Calculated properties

Calculations on the (001) surface of Hf6MnZn5 in Immm (13.7 Å film) with r2SCAN+rVV10 yield a density of states N(E) averaged over approximately E_F ± 0.2 eV of 0.678 states/eV per atom. Calculations on Zn11CdS2Se10 in P1 (close pair) with HISS (remark: doubtful: it includes the strain energy of another functional's geometry) yield a binding energy E_b of the defect pair (negative for attraction) of -0.042 eV. Calculations on Zn replacing Ag in SrAg2GaGe in I4mm (1 in 10) with r2SCAN yield a density of states N(E) averaged over approximately E_F ± 0.4 eV of 0.360 states/eV per atom. Calculations on CaMgRuH6 in F-43m with HSE06 yield a calculated largest spacing between adjacent energy levels near the Fermi level of 4.168 eV and a calculated occupied-unoccupied gap of 4.168 eV. With r2SCAN, we obtain for ordered Hf1.75Ti0.25Sn in C2/m a mean nearest-neighbour (NN) distance of titanium for a coordination number of 11 of 3.160 Å and a mean nearest-neighbour (NN) distance of hafnium for a coordination number of 11 of 3.116 Å. Calculations on Sn replacing In (site 1 of 3) in Sr5In3 in Fmmm (1 in 12) with r2SCAN yield a substitution energy of -0.80 eV. Calculations on a neutral Sn vacancy (site 1 of 2) in ScAgSn2Se4 in P2/m (32-atom cell, from the pure elements) with HSE06 (remark: doubtful: it includes the strain energy of another functional's geometry) yield a formation energy E_f of -0.53 eV. Calculations on a neutral Al-on-In antisite in InAlNSb in P3m1 (36-atom cell, from the pure elements) with MS-PBEl (remark: doubtful: it includes the strain energy of another functional's geometry) yield a formation energy E_f of -1.16 eV. Calculations on MgAg2GeS4 in I-4 with PET-OMat-S (machine-learned potential) (remark: without LO-TO splitting) yield an ω_max(Γ) of 352 cm^-1. With HSE06, we obtain for a neutral Ga antisite on the Se site (site 1 of 2) in Y6GaAs2Se3 in C2/m (36-atom cell) a density of states N(E) averaged over approximately E_F ± 0.4 eV of 0.224 states/eV per atom. Calculations on ordered Mg0.25Cd0.25Zn0.5Se in Cm with PBEsol (remark: doubtful: it relaxed to a cell whose proportions differ from the given one's by over 8%) yield a calculated largest spacing between adjacent energy levels near the Fermi level of 1.174 eV and a calculated occupied-unoccupied gap of 1.174 eV. With PBEsol, we obtain for Ca4PbGeO8 in Cmmm (remark: doubtful: it relaxed to a cell whose proportions differ from the given one's by over 8%) a direction-averaged hole mass m_h (harmonic mean) of 1.386 m_e and an energy relative to the composition-weighted average of Ca2GeO4 and Ca2PbO4 in their I4/mmm forms of 13.72 meV atom⁻¹.